Simulation summary

| Formula | Theory | Lowest exchange energy with the second layer [eV] | Barrier of O + H [eV] | Barrier of OH + H [eV] | Log10 of the cleaning time in seconds |
|---|---|---|---|---|---|
| Pt3Pd/Ru(0001) system under conditions of 115 °C and 2000 Pa | PBE | 0.79 | 0.74 | 0.34 | -3.31 |